DFT results

PET-OMat-S (machine-learned potential) gives monoclinic TiMnSe4 (P2/m, no. 10) (remark: doubtful: it includes the strain energy of another functional's geometry) an E_form of -0.78 eV per atom.
HSE06 hybrid DFT predicts that trigonal AgLi2LaBi2 (P-3m1, no. 164) (remark: doubtful: it includes the strain energy of another functional's geometry) has an E_form of -0.72 eV per atom.
rMS-RPBEl predicts that tetragonal HfRh4Zn2Si (P4/mmm, no. 123) (remark: doubtful: it includes the strain energy of another functional's geometry) has an E_form of -0.80 eV per atom.
MACE-MPA-0 (machine-learned potential) gives orthorhombic Ta2Co3Al (Cmmm, no. 65) an E_form of -0.28 eV per atom.